{"formula": "monoclinic HfO2", "case": "tantalum replacing hafnium neighboring nitrogen replacing oxygen, charge 0, on the O site with 4 Hf at 2.14 to 2.25 Å, atom: Hf with 6 O at 2.04 to 2.27 Å and 1 N at 2.17 Å, 2.2 Å from the defect", "xc": "HSE06 ΔSCF on r2SCAN geometries", "remark": "such values missed their lab check, which had only other elements; the frozen core may make Hf's shifts 10 to 20% too large", "Hf 4f core-level shift relative to the perfect crystal [eV]": -0.33}
{"formula": "amorphous SiO2 capped with amorphous HfO2", "case": "Hf atom (bonded to 1 H at 1.97 Å, 5 O at 1.98 to 2.36 Å and 1 Si at 2.79 Å; bonded to the added H; 1.3 Å into the amorphous HfO2 from the interface) at an O vacancy with added H (charge -1; 1.6 Å into the amorphous HfO2 from the interface) in a stack", "xc": "PBEsol ΔSCF on HSE06 geometries", "remark": "atoms' shifts narrowly missed their lab check; one small model of the interface; includes a wider rearrangement of the stack; atoms move off their sites; the frozen core made Hf's shifts 21% too large in test molecules", "Hf 4f CLS vs. the same atom with the defect absent [eV]": -0.62, "contribution of initial-state effects to the hafnium 4f XPS shift compared with the same atom without the defect [eV]": -0.31, "final-state contribution to the Hf 4f core-level shift relative to the same atom without the defect [eV]": -0.31}
{"formula": "orthorhombic Hf0.5Zr0.5O2(100) on amorphous SiO2", "case": "Hf atom (bonded to 6 O at 1.94 to 2.56 Å; 2.5 Å from the defect's centre; 1.3 Å into the orthorhombic Hf0.5Zr0.5O2 from the interface) at an O vacancy (charge 0; 3.0 Å into the orthorhombic Hf0.5Zr0.5O2 from the interface) in a stack", "xc": "r2SCAN ΔSCF on HSE06 geometries", "remark": "atoms' shifts narrowly missed their lab check; one small model of the interface; the alloy is an ordered stand-in; the frozen core made Hf's shifts 21% too large in test molecules", "chemical shift of the Hf 4f line relative to its mean in defect-free orthorhombic Hf0.5Zr0.5O2 [eV]": -0.76}
{"formula": "amorphous HfO2 on amorphous In3GaZn2O8", "case": "Hf atom (bonded to 5 O at 2.01 to 2.13 Å; 2.3 Å from the defect's centre; 1.0 Å into the amorphous HfO2 from the interface) at an O vacancy (charge 0; 0.4 Å into the amorphous HfO2 from the interface) in a stack", "xc": "PBEsol ΔSCF on HSE06 geometries", "remark": "atoms' shifts narrowly missed their lab check; one small model of the interface; the frozen core made Hf's shifts 21% too large in test molecules", "Hf 4f CLS vs. the same atom with the defect absent [eV]": -0.14, "contribution of initial-state effects to the hafnium 4f XPS shift compared with the same atom without the defect [eV]": -0.02, "final-state contribution to the Hf 4f core-level shift relative to the same atom without the defect [eV]": -0.12}